Calculated properties

r²SCAN run on bcc Mo Σ11 (332)[11̄0] symmetric tilt grain boundary containing Ta, 1 solute atom per 0.93 nm² (remark: this method missed its lab check) finished: segregation energy from a substitutional site in bulk Mo (negative if bound) (most stable site) = -0.11 eV